{"compound": "InGaZnO4 in a low-density amorphous state at 5.53 g/cm³", "system": "O atom (neighbours Zn at 2.03 Å (which has 4 O), In at 2.05 Å (4 O), In at 2.10 Å (5 O); 2.81 Å from the defect) at an O vacancy holding one H (charge +1; as H on metal; the missing O was bonded to 3 In and 1 Ga; nearest metals Ga at 1.9 Å, In at 2.3 Å, In at 2.4 Å, In at 2.5 Å and In at 3.0 Å)", "method": "r²SCAN", "remark": "such values missed their lab check; a learned potential made the glass", "¹⁷O quadrupolar coupling constant C_Q [MHz]": 6.60, "quadrupolar asymmetry": 0.35}
{"compound": "amorphous InGaZnO_x (In/Ga/Zn molar ratio 1/2/1)", "system": "O atom (bonded to 3 Ga; 2.61 Å from the defect) at interstitial H (charge +1; as a hydroxyl; nearest metals Ga at 2.3 Å, Zn at 2.4 Å, Ga at 2.5 Å, Zn at 2.7 Å and Ga at 2.9 Å)", "method": "LAK on r2SCAN geometries", "remark": "such values missed their lab check; a learned potential made the glass", "¹⁷O quadrupolar coupling constant C_Q [MHz]": 5.55}
{"compound": "amorphous In-Ga-Zn oxide (In:Ga:Zn = 1:1:4)", "system": "O atom (bonded to 4 Zn; 3.50 Å from the defect) at an O vacancy holding two H (charge +2; as one H on metal and a hydroxyl; the missing O was bonded to 1 In and 3 Zn; nearest metals Zn at 1.9 Å, Zn at 2.0 Å, Zn at 2.4 Å, In at 2.6 Å and Ga at 3.1 Å)", "method": "HSE06 on r2SCAN geometries", "remark": "such values missed their lab check; a learned potential made the glass", "¹⁷O quadrupolar coupling constant C_Q [MHz]": -3.67}
{"compound": "amorphous InGaZnO_x (In/Ga/Zn molar ratio 1/3/6)", "system": "O atom (bonded to 1 In, 1 Ga and 2 Zn; 2.59 Å from the defect) at interstitial H (charge +1; as a hydroxyl; nearest metals Zn at 2.5 Å, Zn at 2.5 Å, Zn at 2.5 Å, In at 2.6 Å and Zn at 3.1 Å)", "method": "HSE06 on r2SCAN geometries", "remark": "such values missed their lab check; a learned potential made the glass", "¹⁷O quadrupolar coupling constant C_Q [MHz]": -3.49}
{"compound": "amorphous InGaZnO_x (In/Ga/Zn molar ratio 2/1/1)", "system": "O atom (bonded to 2 In and 1 Ga; 3.45 Å from the defect) at an O vacancy (charge 0; the missing O was bonded to 4 In; nearest metals In at 1.7 Å, In at 1.9 Å, In at 2.4 Å, In at 2.7 Å and In at 3.6 Å)", "method": "r²SCAN", "remark": "such values missed their lab check; a learned potential made the glass", "¹⁷O quadrupolar coupling constant C_Q [MHz]": 4.69, "quadrupolar asymmetry": 0.43}
{"compound": "amorphous gallium zinc oxide with an atomic Ga:Zn ratio of 1:1", "system": "O atom (bonded to 1 Ga and 2 Zn; 2.41 Å from the defect) at interstitial H (charge -1; as a hydroxyl; nearest metals Zn at 2.3 Å, Ga at 2.3 Å, Ga at 2.5 Å, Ga at 3.2 Å and Zn at 3.3 Å)", "method": "LAK on r2SCAN geometries", "remark": "such values missed their lab check; a learned potential made the glass; it may ionize in a larger cell; metals trap two of the electrons, and in HSE06 such forms are almost never as stable as charge +1; includes a lasting rearrangement of the glass", "¹⁷O quadrupolar coupling constant C_Q [MHz]": 5.56}
{"compound": "amorphous InGaZnO_x (In/Ga/Zn molar ratio 3/1/2)", "system": "O atom (bonded to 1 In, 1 Ga and 1 Zn; 3.90 Å from the defect) at interstitial H (charge +1; as a hydroxyl; nearest metals Zn at 2.3 Å, Zn at 2.3 Å, Zn at 2.5 Å, In at 2.6 Å and In at 2.7 Å)", "method": "HSE06 on r2SCAN geometries", "remark": "such values missed their lab check; a learned potential made the glass", "¹⁷O quadrupolar coupling constant C_Q [MHz]": -4.29}
{"compound": "amorphous indium zinc oxide with an atomic In:Zn ratio of 2:1", "system": "O atom (bonded to 3 In and 1 Zn at 1.99 to 2.33 Å), pristine structure from quench run 1", "method": "HSE06 on r2SCAN geometries", "remark": "such values missed their lab check; a learned potential made the glass", "¹⁷O quadrupolar coupling constant C_Q [MHz]": -3.75}